First-principles data

According to r2SCAN+rVV10, the etch step *Ti + *OH + HF(g) + NH3(g) → *Ti-F + H2O(g) + NH3(g) (HF turning OH into H2O, with NH3 as the proton's relay, with its F going to Ti) on hydroxylated SrO-terminated (001) surface of tetragonal SrTiO3 with 3.3 Sr–Sr bridging OH/nm² and 3.3 lattice OH/nm² (surface area of 1.21 nm² per cell) (remark: the saddle covers only a later part of the step; the surface is metastable, as it has a lower form) has a r‡(O-Sr), longer of two cleaved bonds of 5.01 Å and a lower bound on the barrier's imaginary frequency along the reaction coordinate at the transition state of 94 cm^-1.